First-principles data

* first transition state in the aqueous cleavage of the Si-B bond of Si(OH)3-BH3⁻ (a cluster model of boron-doped silicon) by water, 3 further explicit waters, in pure water, direct path with no adduct; at this point: 2 H transfers: B3LYP-D4/C-PCM Si–B distance to the leaving group 2.003 Å, unsigned wavenumber of the imaginary mode 529 cm^-1